DFT results

crystal	case	theory	remark	result
pristine α-Al₂O₃(0001)	surface O atom (bonded to 5 Al; 2.2 Å below the adsorbate-free surface's top heavy atom; one of 2 alike) beside reacted HCOOH (split into CHO2 (on Al) and H (on O)), adsorbed at a surface density of 0.73 × 10¹⁴ per cm²	PBEsol ΔSCF on r2SCAN+rVV10 geometries	other products may be lower	EB(O 1s) (adsorbate-free surface E_vac = 0, calibrated to one experimental line) 535.80 eV; O 1s CLS relative to the substrate component 0.34 eV
half-monolayer (2×1) phase of O in triply coordinated sites on Mo(110)	O atom (in C5O5W; bonded to C; O-C 1.13 Å) of reacted W(CO)6 (split into C5O5W (on Mo and O) and CO (on Mo)), adsorbed at a surface density of 0.89 × 10¹⁴ per cm²	PBEsol ΔSCF on r2SCAN+rVV10 geometries	its lab check passed, but had no case like this; other products may be lower	oxygen 1s electron binding energy below the Fermi level after calibration against a single experimental peak 533.00 eV
hydroxylated monoclinic HfO₂(1̄11) surface (2.3 terminal OH/nm², 2.3 bridging OH/nm²)	O atom (bonded to C, and to Hf of the surface; O-C 1.17 Å, O-surface Hf 2.49 Å; one of 2 alike) of intact adsorbed W(CO)6, adsorbed at a surface density of 0.76 × 10¹⁴ per cm²	HSE06 ΔSCF on r2SCAN+rVV10 geometries	its lab check passed, but had no case like this; a bond of the surface opens	EB(O 1s) (adsorbate-free surface E_vac = 0, calibrated to one experimental line) 538.11 eV; O 1s CLS relative to the substrate component 2.91 eV
(2×2)-O_hcp/Ru(0001) at θ_O = 0.25	O atom (bonded to C and Hf, and to Ru of the surface; one of 2 alike) of intact adsorbed Hf(OMe)4, adsorbed at a surface density of 0.99 × 10¹⁴ per cm²	r2SCAN ΔSCF on r2SCAN+rVV10 geometries	its lab check passed, but had no case like this	oxygen 1s electron binding energy below the Fermi level after calibration against a single experimental peak 530.86 eV